Calculated properties

one Ti adatom on a diamond(111) surface whose top C atoms each carry one H was studied in r2SCAN+rVV10, where its distance to the nearest H atom (at the easiest hop's saddle) equals 2.54 Å, its height above the clean surface's outermost atom (at the easiest hop's saddle) equals 2.25 Å, its Bader charge (at the easiest hop's saddle) equals 0.10 e and its magnitude of its Hirshfeld spin moment (at the easiest hop's saddle) equals 3.69 μB. Within r2SCAN ΔSCF on r2SCAN+rVV10 geometries, a surface Al atom (bonded to H and 3 N; 0.1 Å above the adsorbate-free surface's top heavy atom; one of 2 alike) beside reacted trisilylamine (split into H7NSi3 (on N) and 2 × H (on Al)) on bare AlN(10-10) (coverage 1.08 per nm²) (remark: its lab check passed, but had no case like this; its calibration, in a metal, may not carry over; other products may be lower) is found to have a core-level Al 2p3/2 binding energy (from the vacuum level of the adsorbate-free surface, calibrated to one measured line) of 77.90 eV. the gas-phase dissociative ionization e⁻ + MnCp(CO)(PF3) → MnCp(PF3)⁺ + CO + 2 e⁻ was studied in PBE0-D3(BJ)//ωB97X-D3(BJ) (remark: not checked against measurements; a ground state's spin is unsure), where its thermochemical threshold energy at 0 K equals 7.20 eV. An O atom (neighbours In at 2.11 Å (which has 6 O), In at 2.11 Å (4 O), In at 2.12 Å (5 O), In at 2.44 Å (6 O); 2.63 Å from the defect) at interstitial H (charge -1; as H on metal; nearest metals In at 1.8 Å, In at 1.9 Å, In at 3.0 Å, In at 3.4 Å and Zn at 3.7 Å) in amorphous ternary oxide containing indium and zinc in a mole ratio of 2 to 1 was studied in r2SCAN ΔSCF (remark: not checked against measurements; a learned potential made the glass; usually not the lowest form at this charge; includes a lasting rearrangement of the glass; without the cell's charged background, about 0.2 eV higher per unit of positive charge), where its core-level O 1s binding-energy shift (relative to its element's mean in the defect-free film) equals 0.11 eV. the protolytic elimination of HBr from TiHBr3 + H2 to form TiH2Br2 in the gas phase was studied in CCSD(T)//ωB97X-D3(BJ) (remark: the same calculation in ωB97M-V missed its lab check on transition metals' reaction enthalpies), where its reaction enthalpy at 298 K equals 195.1 kJ/mol. Within transition-state theory with Eckart tunneling on PBE0-D3(BJ)//ωB97X-D3(BJ), the gas-phase ligand exchange Hf(N(CH3)2)3Cp + AlH3 → HfH(N(CH3)2)3 + AlH2Cp (remark: not checked against measurements; in ωB97M-V at 300 °C it's limited by the products' separation, so only an upper bound; overstated, as the saddle lies below the reactants; the pair may be trapped as a complex) is found to have a log10 of the rate constant in cm³ molecule⁻¹ s⁻¹ (100 °C, high-pressure limit) of -18.5, a log10 of the rate constant in cm³ molecule⁻¹ s⁻¹ (200 °C, high-pressure limit) of -16.1, a log10 of the rate constant in cm³ molecule⁻¹ s⁻¹ (300 °C, high-pressure limit) of -14.6 and a log10 of the rate constant in cm³ molecule⁻¹ s⁻¹ (400 °C, high-pressure limit) of -13.6. Within harmonic transition-state theory on rev-vdW-DF2, the reaction CNH* → NH* + C* on Al-terminated NiAl(100) (remark: this method missed its lab check on barriers) is found to have a log10 of the forward rate constant in s⁻¹ (200 °C) of 2.6, a log10 of the forward rate constant in s⁻¹ (300 °C) of 4.4, a log10 of the forward rate constant in s⁻¹ (400 °C) of 5.8 and a log10 of the backward rate constant in s⁻¹ (300 °C, per site at unit coverages) of -2.9. The 36 Ga atoms in amorphous phase of In-Ga-Zn-O with 1:2:1 cation stoichiometry (melt-quench model no. 7, without defects) was studied in DFT-r2SCAN (remark: not checked against measurements; a learned potential made the glass), where its mean initial-state Ga 1s binding-energy shift (of the 20 bonded to 4 O, relative to the mean of all) equals 0.00 eV and its mean initial-state Ga 1s binding-energy shift (of the 16 bonded to 5 O, relative to the mean of all) equals 0.01 eV. The ligand transfer F* + TiCl4 → Cl* + TiFCl3, which hands Cl to a top Al atom (originally bonded to 2 O and 2 F) on F-terminated α-Al2O3(0001) (10.2 F/nm²) (surface unit cell of 1.37 nm²) was studied in ωB97M-V//r2SCAN+rVV10 (remark: r2SCAN+rVV10 missed its lab check on barriers; a higher saddle may lie on the way; a lower path may exist; a more strongly bound state lies off this path; the starting site has a lower form), where its overall barrier (largest rise from any state to a later one, desorption included) equals 0.96 eV. Within HSE06 ΔSCF on r2SCAN geometries, a Ga atom (with a share of the trapped electrons; neighbours O at 1.89, 1.90 and 1.90 Å; nearest metal In at 2.70 Å; 1.47 Å from the defect) at an O vacancy (charge 0; the missing O was bonded to 1 In and 2 Ga; nearest metals Ga at 1.5 Å, In at 1.5 Å, Ga at 2.5 Å, Ga at 3.3 Å and In at 3.4 Å) in amorphous ternary oxide containing indium and gallium in a mole ratio of 1 to 2 (remark: not checked against measurements; a learned potential made the glass) is found to have a core-level Ga 2p binding-energy shift (relative to its element's mean in the defect-free film) of -0.61 eV. Within HSE06 on r2SCAN geometries, an O atom (bonded to 3 Ga; 3.14 Å from the defect) at an O vacancy (charge +2; the missing O was bonded to 2 Ga and 1 Zn; nearest metals Ga at 2.0 Å, Ga at 2.3 Å, Zn at 2.5 Å, Ga at 3.1 Å and Ga at 3.4 Å) in amorphous ternary oxide containing gallium and zinc in a mole ratio of 2 to 1 (remark: such values missed their lab check; a learned potential made the glass; includes a lasting rearrangement of the glass) is found to have a quadrupole coupling C_Q of ¹⁷O of 6.36 MHz. Si on C's site next to interstitial H in 4H-SiC in P63mc (on the hexagonal site of C, net spin 0 μB at charge +1 and 1 μB at charge 0, in a metastable form at charge +1) was studied in DFT-r2SCAN (remark: one charge is never the lowest (negative U); from an extrapolated curve; such values missed their lab check), where its relaxation energy (charge 0, from the geometry of charge +1) equals 1.50 eV. Within DD-PBE0 on HSE06 geometries, a phosphorus-for-silicon substitution paired with a carbon-for-nitrogen substitution in sinoite (Si2N2O) (charge -1, spin 1/2, about C1 symmetry, nucleus: N with 2 Si at 1.68 to 1.70 Å and 1 P at 1.86 Å, 1.86 Å from the atom with the most spin) (remark: this charge is never the stable one) is found to have an isotropic ¹⁴N hyperfine coupling a of 82.6 MHz, an axial ¹⁴N hyperfine coupling b (A∥ = a + 2b) of 8.93 MHz, a quadrupole coupling eQVzz/h of ¹⁴N of -2.36 MHz and a net spin on the atom (in its Voronoi cell) of 0.199 electrons. the gas-phase dissociation SbH2(OSiMe3) → SbH(OSiMe3) + H was studied in r2SCAN-D4//ωB97X-D3(BJ) (remark: not checked against measurements), where its bond dissociation energy at 0 K equals 2.63 eV. CF4 adsorbate on bixbyite In2O3(111) bearing 3.4 bridging F per nm² from fluorination (adsorbed without dissociation, 0.56/nm²) was studied in RPBE-D3//r2SCAN+rVV10 (remark: not checked against measurements), where its adsorption energy (negative if bound) equals -0.15 eV. Within optB88-vdW//rev-vdW-DF2, NH3 adsorbed on Ru(0001) precovered with 1.9 (MeCp) per nm² (1.59 nm² cell) (remark: the same calculation in rev-vdW-DF2 missed its lab check on clean surfaces; the clean surface's cell may differ in width) is found to have a change in adsorption energy from the clean surface (positive if weaker) of 0.32 eV. Within PBEsol ΔSCF on r2SCAN+rVV10 geometries, an O atom (bonded to C and Ti, and to Hf of the surface; one of 3 alike) of intact adsorbed Ti(OMe)4 on amorphous HfO2 with 6.7 OH per nm² (coverage 0.84 per nm²) (remark: its lab check passed, but had no case like this; one small patch, and a learned potential made the glass; a bond of the surface opens) is found to have a core-level O 1s binding energy (from the vacuum level of the adsorbate-free surface, calibrated to one measured line) of 536.10 eV and a core-level O 1s binding-energy shift (relative to the substrate's own line) of 1.59 eV. A chromium-for-ruthenium substitution in RuAl in Pm-3m, #221 was studied in RPBE on r2SCAN geometries (remark: not checked against measurements), where its solution energy (against bulk Cr and bulk Ru) equals 0.83 eV. Within PW6B95-D3(BJ)//ωB97X-D3(BJ), the reactant complex of the gas-phase oxidative addition NbHCp2 + HCl → NbH2Cp2Cl (total spin 1) (remark: not checked against measurements) is found to have an enthalpy at 298 K relative to the separated reactants of -30.9 kJ/mol. An In atom (bonded to 4 O; to 5 O without the defect; 2.10 Å from the defect) at an O vacancy with one H 2.3 Å away (charge +1; as H on metal; the missing O was bonded to 1 In, 1 Ga and 1 Zn; the metals nearest to the vacant site are In at 2.1 Å, Zn at 2.4 Å, Ga at 3.3 Å, In at 3.5 Å and Zn at 3.7 Å) in amorphous InGaZnO4 of low density (5.24 g/cm³) was studied in DFT-r2SCAN (remark: not checked against measurements; a learned potential made the glass; includes a lasting rearrangement of the glass; without the cell's charged background, about 0.2 eV higher per unit of positive charge; with the core hole its sign may differ), where its initial-state In 1s binding-energy shift (relative to its element's mean in the defect-free film) equals 0.49 eV and its initial-state In 1s binding-energy shift (relative to the same atom without the defect) equals 0.44 eV. The band of the Mo-F stretch of F bonded to Mo (one mode per cell) at the reacting site after the step MoF6 → MoF5* + F* on pristine W(110) (1.1 nm² supercell) was studied in DFT-PBEsol (remark: such values missed their lab check in r2SCAN+rVV10; the product may have lower forms), where its harmonic wavenumber equals 615 cm-1. Within r2SCAN+rVV10, tetragonal P42/nmc Hf0.5Zr0.5O2 with Y and W substituting 6.25% and 3.12% of the cations, respectively (cell and ions relaxed to zero stress, single Zr15Hf14Y2WO64 SQS cell) (remark: not checked against measurements) is found to have a mean optical permittivity of 4.93. An O atom (bonded to 3 Ga; to 4 Ga without the defect; 2.77 Å from the defect) at an O vacancy (charge +2; the missing O was bonded to 3 Ga; nearest metals Ga at 2.6 Å, Ga at 2.7 Å, Ga at 2.8 Å, Ga at 3.0 Å and Ga at 3.4 Å) in amorphous ternary oxide containing gallium and zinc in a mole ratio of 5 to 1 was studied in HSE06 on r2SCAN geometries (remark: such values missed their lab check; a learned potential made the glass), where its quadrupole coupling C_Q of ¹⁷O equals 4.46 MHz. The reaction Zr(OiPr)2* + F* + iPrOH(g) → Zr(OiPr)3* + HF(g) at a top Zr atom (originally bonded to 6 F; already out on the surface, 6.4 Å from its lattice site) on m-ZrO2(-111) fluorinated to 18.0 F per nm² (after surface restructuring, in a cell of 1.33 nm²) was studied in HSE06-D3(BJ)//r2SCAN+rVV10 (remark: not checked against measurements; includes a rearrangement of the surface; the surface has many rebuilt forms, and lower ones may exist; the surface is metastable, as it has a lower form), where its reaction energy of the ligand's uptake equals -0.03 eV. Within DFT-HSE06, a phosphorus-for-oxygen substitution in monoclinic Ga2O3 (on O bonded to 4 Ga at 2.01 Å on average, magnetization 1 μB per cell at charge +4 and 0 μB per cell at charge +3) (remark: it has rearranged away from the named sites; one charge is never the lowest (negative U); the same atoms are lower as another defect; an unsure charge correction; one vibration describes it poorly; such barriers missed their lab check, and real ones can be far lower) is found to have a classical capture barrier from the configuration-coordinate curves (electron capture at charge +4) of 0.28 eV and a Marcus capture barrier (electron capture at charge +4) of 0.17 eV. an interstitial H atom near the interface of In0.5Ga0.5As strained in-plane to InP(001) (d = 1.1 Å from interface 1 into InP, 1 P bond(s) for q = +1, 2 In bond(s) for q = -1) was studied in HISS (remark: one site in one model; its depth differs with its charge; the same calculation in HSE06 missed its lab check), where its effective correlation energy U (charge 0) equals -0.66 eV. Within r2SCAN-D4//ωB97X-D3(BJ), the gas-phase ion-pair formation e⁻ + CrO2H(NMe2) → Cr(O)H(NMe2)⁺ + O⁻ + e⁻ (remark: not checked against measurements; the double hybrid and the other functionals disagree) is found to have a thermochemical threshold energy at 0 K of 12.26 eV. an N dangling bond bonded to two Si near the interface between nitridated SiO2 and Si0.75Ge0.25(110) coherently strained to Si (0.3 Å into the amorphous SiO2 from interface 2, total charge 0, reaction: N-H → bare N + H on a nearby anion) was studied in DFT-r2SCAN (remark: one path at one site in one model; not checked against measurements), where its forward barrier equals 2.31 eV, its reverse barrier equals 0.04 eV and its reaction energy (final less initial state) equals 2.27 eV. Within HSE06 on r2SCAN geometries, an O atom (bonded to 4 Zn; 3.47 Å from the defect) at an O vacancy holding two H (charge 0; as two H on metals; the missing O was bonded to 2 In and 2 Zn; nearest metals Zn at 1.8 Å, In at 2.2 Å, In at 2.4 Å, Zn at 2.6 Å and Ga at 3.3 Å) in amorphous In-Ga-Zn oxide (In:Ga:Zn = 1:1:2) (remark: such values missed their lab check; a learned potential made the glass) is found to have a quadrupole coupling C_Q of ¹⁷O of -1.81 MHz. Within DFT (LDA), wurtzite Zn0.67Mg0.33O alloyed with Ca at 16.7% of the cation sites (0 GPa, one Zn24Mg16Ca8O48 quasirandom supercell, lowest of the unconstrained ferroelectric switching paths found, 48 formula units) (remark: not checked against measurements; its saddle is one of uniform reversal) is found to have a switching barrier of 19.0 meV per formula unit. The band of the bend of GeH bonded to Ge and two Si (2 modes per cell) at the reacting site before the step O-H* + Hf(NMe2)4 → O-Hf(NMe2)3* + HNMe2 on Si0.5Ge0.5(100) with OH on the Si atom and H on the Ge atom of every dimer, alternating sides along the row (1.2 nm² supercell) was studied in DFT-PBEsol (remark: not checked against measurements; one random arrangement of the alloy; rough, from few k-points), where its infrared intensity (per cell, summed over both in-plane directions) equals 760 km/mol. The etch step HF(g) → F (on 1 W) + H (on 1 O) (HF splitting its H-F bond, starting over W and O) on clean (001)-oriented slab of monoclinic WO3 (surface unit cell of 1.08 nm²) was studied in transition-state theory on ωB97M-V//r2SCAN+rVV10 (remark: not checked against measurements), where its log10 of the rate constant of crossing the barrier in s⁻¹ (from the adsorbed state, 25 °C) equals 10.6, its log10 of the rate constant of crossing the barrier in s⁻¹ (from the adsorbed state, 250 °C) equals 11.4 and its log10 of the rate constant of crossing the barrier in s⁻¹ (from the adsorbed state, 600 °C) equals 11.8.